We ran r²SCAN+rVV10 on an isolated slab with 6 metal-atom layers built from bulk ferroelectric Pca21 ZrO2 in the (001) orientation (c as the polar axis, each termination takes up 4 H2O per cell of area 27 Å², terminations named for their as-cleaved polarity) (remark: not checked against measurements; the film left that phase as it relaxed, and what it became depends on the search) and found that its mean bond length of O bound to 3 cations (at the polarization's negative face) is 2.09 Å, its mean Bader charge of O bound to 3 cations (at the polarization's negative face) is -1.30 e, its mean bond length of OH bound to 2 cations (at the polarization's negative face) is 2.19 Å, its mean Bader charge of OH bound to 2 cations (at the polarization's negative face) is -0.70 e and its mean Bader charge of H2O bound to no cations (at the polarization's negative face) is -0.01 e.

When a c-HfO2 (110) slab in vacuum (Fm-3m, 8 cation layers) (zero adsorbate coverage) is calculated with r²SCAN+rVV10 (remark: not checked against measurements; the film left that phase as it relaxed, and what it became depends on the search), the mean bond length of O bound to 3 cations (at the surface) is 2.13 Å and the mean Bader charge of O bound to 3 cations (at the surface) is -1.31 e.